First-principles data

TiSn3S6Se2 [P-3m1] by HSE06+D3(BJ) → calculated widest gap near the Fermi level 1.102 eV, calculated gap between filled and empty levels 1.102 eV
SrLa7 [Immm], (100) facet, d_slab = 5.5 Å by DFT (PBEsol) (remark: doubtful) → density of states within about 0.2 eV of the Fermi level 1.663 states/eV per atom
Rb2Cu2HfTe4 [C222], Se substituting for Te, 1 in 16 by HSE06 hybrid DFT → lattice constant a 6.253 Å, lattice constant b 14.93 Å, lattice constant c 6.252 Å, mean distance from the doped site to its 3 nearest neighbours 2.533 Å, change in volume per atom -0.852 %
Ta2Co2Al [P4/mbm], Ga_Al defect, 1/6 substitution by TASK → density of states within about 0.4 eV of the Fermi level 0.523 states/eV per atom